Computed values

With r²SCAN+rVV10//rev-vdW-DF2, we obtain for the reaction MoO(OH)* → MoO* + OH* on Mo/Si-terminated tetragonal MoSi2(110) (remark: this method puts whole depositions too far uphill) a reaction energy E_rxn, non-interacting separate adsorbates of 1.23 eV.
Calculations on the formation of MoONCl* and H* from MoO(NH)Cl* on the Mo/N-terminated β-Mo₂N(001) slab with optB88-vdW//rev-vdW-DF2 (remark: this method puts whole depositions too far uphill) yield a reaction energy E_rxn, non-interacting separate adsorbates of -0.19 eV.